First-principles data

| Crystal | Symmetry | System | Functional | Surface energy per unit area [J/m^2] |
|---|---|---|---|---|
| (11$\bar{2}$0)-oriented Zn$_{2}$SSe surface | R3m | 3.9 Å film | PET-OMAD-S (machine-learned potential) | 0.4 |